Calculations on tetragonal SrMoNiP2 (space group I-4m2) with PBEsol yield a C33 of 94.50 GPa, a C44 of 32.82 GPa, a Poisson's ratio from the Hill-averaged bulk and shear moduli of 0.277, an isotropic aggregate VP of 5.118 km/s, a vt (polycrystal) of 2.842 km/s and an elastic Debye temperature θD of 360.0 K. With PBEsol, we obtain for tetragonal Ta3VW4 (space group P4/mmm) a C33 of 395.5 GPa, a C44 of 62.85 GPa, a Poisson's ratio from the Hill-averaged bulk and shear moduli of 0.369, an isotropic aggregate VP of 4.579 km/s, a vt (polycrystal) of 2.086 km/s and an elastic Debye temperature θD of 278.0 K. Calculations on tetragonal Ta2Pt (space group I4/mcm) with r2SCAN yield a C33 of 509.0 GPa, a C44 of 117.4 GPa, a Poisson's ratio from the Hill-averaged bulk and shear moduli of 0.304, an isotropic aggregate VP of 4.784 km/s, a vt (polycrystal) of 2.540 km/s and an elastic Debye temperature θD of 325.1 K. With PBEsol, we obtain for MgCd2HgTe4 (space group I-4) a C33 of 50.53 GPa, a C44 of 18.63 GPa, a Poisson's ratio from the Hill-averaged bulk and shear moduli of 0.351, an isotropic aggregate VP of 3.145 km/s, a vt (polycrystal) of 1.507 km/s and an elastic Debye temperature θD of 155.6 K. Calculations on tetragonal MgY2Ni (space group P4/mmm) with PBEsol yield a C33 of 58.70 GPa, a C44 of 35.01 GPa and a Poisson's ratio from the Hill-averaged bulk and shear moduli of 0.295. With PBEsol, we obtain for rhombohedral Pd5Sn (space group R32) a C33 of 290.3 GPa, a C44 of 40.06 GPa, a Poisson's ratio from the Hill-averaged bulk and shear moduli of 0.375, an isotropic aggregate VP of 4.669 km/s, a vt (polycrystal) of 2.090 km/s and an elastic Debye temperature θD of 282.8 K. Calculations on trigonal BaLaAl2Ge2 (space group P-3m1) with PBEsol yield a C33 of 83.56 GPa, a C44 of 48.85 GPa, a Poisson's ratio from the Hill-averaged bulk and shear moduli of 0.200, an isotropic aggregate VP of 4.808 km/s, a vt (polycrystal) of 2.946 km/s and an elastic Debye temperature θD of 331.1 K. Calculations on trigonal Ta2WMo5N8 (space group P3m1) with PBEsol yield a C33 of 801.1 GPa, a C44 of 237.7 GPa and a Poisson's ratio from the Hill-averaged bulk and shear moduli of 0.243.